At the optB88-vdW//rev-vdW-DF2 level, CH3O on Rh(111) with 1.3 hfac nm⁻² preadsorbed (1.57 nm² cell, hfac: hexafluoroacetylacetonate) (remark: the same calculation in rev-vdW-DF2 missed its lab check on clean surfaces) shows a formation energy E_f with respect to gaseous CH4, H2O and H2 of 0.56 eV. At the r²SCAN+rVV10//rev-vdW-DF2 level, CH3CHOH adsorbed on Ru(0001) with a precoverage of 5.9 CH3 nm⁻² (in-plane cell area 1.02 nm²) (remark: the same calculation in rev-vdW-DF2 missed its lab check on clean surfaces) shows a formation energy E_f with respect to gaseous CH4, H2O and H2 of 1.80 eV and a ΔΔE_ads vs. clean surface (positive = weaker binding) of 0.56 eV.